Calculated properties

## Ge (germanium), In(Ge)–F(i) pair, at the measured lattice, charge 0, C1 but nearly Cs symmetry
HSE06 results
remark: the cell may be too small
bond length r(F–Ge) at the defect centre (64-site cell, one-point Brillouin-zone sampling): 1.839 Å